Calculated properties

With rev-vdW-DF2 with HSE06 band edges, we obtain for the cobalt interstitial in ordered In0.25Al0.75As in No. 215 (an ordered alloy, with the pure elements as reservoirs) (remark: a lower state may be missing; not checked against measurements) a formation energy with Fermi level in mid gap of 2.15 eV and a most stable charge with Fermi level in mid gap of 1 e.

With rev-vdW-DF2 with HSE06 band edges, we obtain for Sc on B's site in BN in F-43m (with the pure elements as reservoirs) (remark: not converged with the cell's size; not checked against measurements) a formation energy with Fermi level in mid gap of 5.84 eV and a most stable charge with Fermi level in mid gap of 0.00 e.

With rev-vdW-DF2 with HSE06 band edges, we obtain for niobium at the aluminum position in ordered Ga0.75Al0.25P in No. 215 (an ordered alloy, with the pure elements as reservoirs) (remark: not checked against measurements) a formation energy with Fermi level in mid gap of 2.43 eV and a most stable charge with Fermi level in mid gap of 0.00 e.

Calculations on cadmium at the zinc position in ordered Mg0.125Zn0.875Se in No. 216 (an ordered alloy, on the 4b site with 4 Se neighbours at a mean 2.47 Å, with the pure elements as reservoirs) with HSE06 (remark: not checked against measurements) yield a formation energy with Fermi level in mid gap of 0.37 eV, a most stable charge with Fermi level in mid gap of 0.00 e and a formation energy with Fermi level at valence band top (charge 0) of 0.37 eV.

With r2SCAN with HSE06 band edges, we obtain for Sr on Cd's site in zinc-blende CdS in F-43m (with the pure elements as reservoirs) (remark: not checked against measurements) a formation energy with Fermi level in mid gap of -2.27 eV and a most stable charge with Fermi level in mid gap of 0.00 e.

With rev-vdW-DF2 with HSE06 band edges, we obtain for iridium at the boron position in Al7BN8 in No. 8 (an ordered alloy, with the pure elements as reservoirs) (remark: not converged with the cell's size; not checked against measurements) a formation energy with Fermi level in mid gap of 4.74 eV and a most stable charge with Fermi level in mid gap of 0.00 e.

With rev-vdW-DF2 with HSE06 band edges, we obtain for interstitial Mo in rhombohedral Bi2Se3 in R-3m (with the pure elements as reservoirs) (remark: a lower state may be missing; not checked against measurements) a formation energy with Fermi level in mid gap of 0.99 eV and a most stable charge with Fermi level in mid gap of 3 e.

Calculations on palladium at the aluminum position in ordered Ga0.875Al0.125As in No. 216 (an ordered alloy, with the pure elements as reservoirs) with rev-vdW-DF2 with HSE06 band edges (remark: not checked against measurements) yield a formation energy with Fermi level in mid gap of 2.09 eV and a most stable charge with Fermi level in mid gap of 0.00 e.

Calculations on the tungsten interstitial in normal spinel MgAl2O4 (with the pure elements as reservoirs) with HSE06 (remark: a lower state may be missing; a hybrid suits this metal reservoir poorly; not checked against measurements) yield a formation energy with Fermi level in mid gap of 7.87 eV, a most stable charge with Fermi level in mid gap of 3 e, a formation energy with Fermi level at valence band top (charge +4) of -5.62 eV, a formation energy with Fermi level at valence band top (charge +3) of -2.91 eV, a formation energy with Fermi level at valence band top (charge +2) of 1.80 eV and a formation energy with Fermi level at valence band top (charge +1) of 7.28 eV.

With HSE06, we obtain for the argon interstitial in ordered Mg0.75Cd0.25Te in No. 215 (an ordered alloy, with the pure elements as reservoirs) (remark: a lower state may be missing; not checked against measurements) a formation energy with Fermi level in mid gap of 2.00 eV, a most stable charge with Fermi level in mid gap of 0.00 e and a formation energy with Fermi level at valence band top (charge 0) of 2.00 eV.

Calculations on Ba on Zn's site in MgZn3Se4 in P-43m (an ordered alloy, with the pure elements as reservoirs) with rev-vdW-DF2 with HSE06 band edges (remark: not converged with the cell's size; not checked against measurements) yield a formation energy with Fermi level in mid gap of -0.88 eV and a most stable charge with Fermi level in mid gap of 0.00 e.

With r2SCAN with HSE06 band edges, we obtain for the iron interstitial in luzonite-type Ga0.75Al0.25As (an ordered alloy, with the pure elements as reservoirs) (remark: a lower state may be missing; not checked against measurements) a formation energy with Fermi level in mid gap of 2.36 eV and a most stable charge with Fermi level in mid gap of 1 e.

With HSE06, we obtain for the platinum interstitial in ordered GeSe0.25S0.75 in No. 2 (an ordered alloy, with the pure elements as reservoirs) (remark: a lower state may be missing; a hybrid suits this metal reservoir poorly; not checked against measurements) a formation energy with Fermi level in mid gap of 0.14 eV, a most stable charge with Fermi level in mid gap of 0.00 e, a formation energy with Fermi level at valence band top (charge +2) of -0.74 eV and a formation energy with Fermi level at valence band top (charge 0) of 0.14 eV.

Calculations on interstitial Ru in BiSbTe3 in P2/m (an ordered alloy, with the pure elements as reservoirs) with r2SCAN+rVV10 with HSE06 band edges (remark: an unsure finite-size correction; a lower state may be missing; not checked against measurements) yield a formation energy with Fermi level in mid gap of 1.56 eV and a most stable charge with Fermi level in mid gap of 2 e.

Calculations on Rh on Ti's site in rhombohedral BaTiO3 in R3m (with the pure elements as reservoirs) with HSE06 (remark: a hybrid suits this metal reservoir poorly; not checked against measurements) yield a formation energy with Fermi level in mid gap of 7.33 eV, a most stable charge with Fermi level in mid gap of -1 e, a formation energy with Fermi level at valence band top (charge +2) of 6.16 eV, a formation energy with Fermi level at valence band top (charge +1) of 6.79 eV, a formation energy with Fermi level at valence band top (charge 0) of 7.97 eV and a formation energy with Fermi level at valence band top (charge -1) of 9.41 eV.

Calculations on erbium at the aluminum position in ordered AlSb0.75As0.25 in No. 215 (an ordered alloy, with the pure elements as reservoirs) with HSE06 (remark: the guest's 4f shell is frozen; not checked against measurements) yield a formation energy with Fermi level in mid gap of -0.23 eV, a most stable charge with Fermi level in mid gap of 0.00 e and a formation energy with Fermi level at valence band top (charge 0) of -0.23 eV.

Calculations on potassium at the zirconium position in PbZrO3 in No. 55 (with the pure elements as reservoirs) with rev-vdW-DF2 with HSE06 band edges (remark: not converged with the cell's size; not checked against measurements) yield a formation energy with Fermi level in mid gap of 7.01 eV and a most stable charge with Fermi level in mid gap of -3 e.

Calculations on bismuth at the gallium position in ordered Ga0.25Al0.75P in No. 215 (an ordered alloy, with the pure elements as reservoirs) with rev-vdW-DF2 with HSE06 band edges (remark: not checked against measurements) yield a formation energy with Fermi level in mid gap of 2.57 eV and a most stable charge with Fermi level in mid gap of 0.00 e.

Calculations on copper at the gallium position in ordered Ga0.5Al0.5Sb in No. 115 (an ordered alloy, with the pure elements as reservoirs) with r2SCAN+rVV10 with HSE06 band edges (remark: not checked against measurements) yield a formation energy with Fermi level in mid gap of 1.51 eV and a most stable charge with Fermi level in mid gap of -2 e.

Calculations on interstitial Ti in cristobalite-like GeSe2 in I-42d (with the pure elements as reservoirs) with HSE06 (remark: a lower state may be missing; a hybrid suits this metal reservoir poorly; not checked against measurements) yield a formation energy with Fermi level in mid gap of -0.67 eV, a most stable charge with Fermi level in mid gap of 2 e, a formation energy with Fermi level at valence band top (charge +3) of -3.25 eV, a formation energy with Fermi level at valence band top (charge +2) of -3.11 eV, a formation energy with Fermi level at valence band top (charge 0) of -0.35 eV and a formation energy with Fermi level at valence band top (charge -1) of 1.45 eV.

With r2SCAN+rVV10 with HSE06 band edges, we obtain for Ca on Zn's site in MgZnSe2 in P-4m2 (an ordered alloy, with the pure elements as reservoirs) (remark: not converged with the cell's size; not checked against measurements) a formation energy with Fermi level in mid gap of -1.98 eV and a most stable charge with Fermi level in mid gap of 0.00 e.

Calculations on platinum at the indium position in wurtzite InN (with the pure elements as reservoirs) with r2SCAN with HSE06 band edges (remark: an unsure finite-size correction; a lower state may be missing; not checked against measurements) yield a formation energy with Fermi level in mid gap of 3.11 eV and a most stable charge with Fermi level in mid gap of 3 e.

With r2SCAN+rVV10 with HSE06 band edges, we obtain for the iron interstitial in galena (PbS) (with the pure elements as reservoirs) (remark: a lower state may be missing; not checked against measurements) a formation energy with Fermi level in mid gap of 1.47 eV and a most stable charge with Fermi level in mid gap of 2 e.

Calculations on substitutional tantalum in diamond-cubic Ge (with the pure elements as reservoirs) with HSE06 (remark: an unsure finite-size correction; a hybrid suits this metal reservoir poorly; not checked against measurements) yield a formation energy with Fermi level in mid gap of 3.19 eV, a most stable charge with Fermi level in mid gap of -1 e, a formation energy with Fermi level at valence band top (charge 0) of 3.23 eV and a formation energy with Fermi level at valence band top (charge -1) of 3.57 eV.

With rev-vdW-DF2 with HSE06 band edges, we obtain for Ir on Mo's site in 3R-MoS2 in R3m (with the pure elements as reservoirs) (remark: not checked against measurements) a formation energy with Fermi level in mid gap of 4.29 eV and a most stable charge with Fermi level in mid gap of 0.00 e.

With HSE06, we obtain for interstitial Si in monoclinic ZrO2 in P21/c (with the pure elements as reservoirs) (remark: a lower state may be missing; not checked against measurements) a formation energy with Fermi level in mid gap of -0.45 eV.

Calculations on the fluorine interstitial in sphalerite-type CdTe (with the pure elements as reservoirs) with HSE06 (remark: a lower state may be missing; not checked against measurements) yield a formation energy with Fermi level in mid gap of -2.08 eV, a most stable charge with Fermi level in mid gap of -1 e, a formation energy with Fermi level at valence band top (charge +1) of -1.79 eV and a formation energy with Fermi level at valence band top (charge -1) of -1.30 eV.

Calculations on tantalum at the zirconium position in zircon-type ZrSiO4 (with the pure elements as reservoirs) with r2SCAN with HSE06 band edges (remark: not checked against measurements) yield a formation energy with Fermi level in mid gap of 2.20 eV and a most stable charge with Fermi level in mid gap of 1 e.

With HSE06, we obtain for Re on Sc's site in cubic Sc2O3 in Ia-3 (on the 8a site with 6 O neighbours at a mean 2.12 Å, with the pure elements as reservoirs) (remark: a hybrid suits this metal reservoir poorly; not checked against measurements) a formation energy with Fermi level in mid gap of 6.23 eV, a most stable charge with Fermi level in mid gap of 1 e, a formation energy with Fermi level at valence band top (charge +4) of -1.77 eV, a formation energy with Fermi level at valence band top (charge +3) of -0.63 eV, a formation energy with Fermi level at valence band top (charge +2) of 1.09 eV and a formation energy with Fermi level at valence band top (charge +1) of 3.38 eV.

With HSE06, we obtain for aluminum at the zinc position in ordered Mg0.5Zn0.5O in No. 26 (an ordered alloy, with the pure elements as reservoirs) (remark: not checked against measurements) a formation energy with Fermi level in mid gap of -4.43 eV, a most stable charge with Fermi level in mid gap of 1 e and a formation energy with Fermi level at valence band top (charge +1) of -6.36 eV.

With r2SCAN with HSE06 band edges, we obtain for Pd on Al's site in YAl3N4 in Cm (an ordered alloy, on the 2a site with 4 N neighbours at a mean 1.95 Å, with the pure elements as reservoirs) (remark: not checked against measurements) a formation energy with Fermi level in mid gap of 5.92 eV and a most stable charge with Fermi level in mid gap of 0.00 e.

Calculations on the palladium interstitial in monoclinic As2Te3 (with the pure elements as reservoirs) with HSE06 (remark: a lower state may be missing; a hybrid suits this metal reservoir poorly; not checked against measurements) yield a formation energy with Fermi level in mid gap of -0.22 eV, a most stable charge with Fermi level in mid gap of 0.00 e, a formation energy with Fermi level at valence band top (charge +2) of -0.46 eV, a formation energy with Fermi level at valence band top (charge +1) of -0.38 eV and a formation energy with Fermi level at valence band top (charge 0) of -0.22 eV.